DFT results

[r²SCAN+rVV10] methylated a-SiO₂ (SiOCH model) with 2.8 Si-CH₃ and 1.4 OH per nm², H2O adsorbed on a full inhibitor layer of acetic acid (bound by AcOH + OH* → C2H3O2* + H2O; 0.7 per nm²), A = 1.45 nm² per cell (remark: one patch of a glass that a learned potential made; the slab may have a lower form): shortest distance from the molecule's H to the surface's O = 1.97 Å, Bader net charge of the adsorbate = -0.03 e
[r²SCAN+rVV10] OH-terminated a-WO₃ (4.1 OH/nm²) as a model for tungsten native oxide, tricarbonyl(trimethylenemethane)ruthenium adsorbed on a full inhibitor layer of (dimethylamino)trimethylsilane (bound by SiMe3(NMe2) + H* → SiC3H9* + C2H7N; 2.7 per nm²), less one molecule per cell,, A = 1.46 nm² per cell (remark: one patch of a glass that a learned potential made): shortest distance from the molecule's H to the surface's O = 2.36 Å, height of the precursor Ru atom above the topmost heavy atom of the undisturbed layer = 0.9 Å, Bader net charge of the adsorbate = -0.01 e
[r²SCAN+rVV10] amorphous Ta2O5 with 4.7 OH per nm², H2 adsorbed on a full inhibitor layer of butanethiol (bound by BuSH + OH* → C4H9S* + H2O; 3.1 per nm²), 1.27 nm² cell (remark: one patch of a glass that a learned potential made; the slab has a lower form): shortest distance from the molecule's H to the surface's O = 2.48 Å, Bader net charge of the adsorbate = 0.00 e